Simulation summary

Formula & Symmetry & System & Functional & Theoretical E_LUMO − E_HOMO [eV] \\
\hline
Mo2S2SeTe & P3m1 & As incorporated on the Se sublattice, site fraction 1/4 & DFT-LDA & 0.000 \\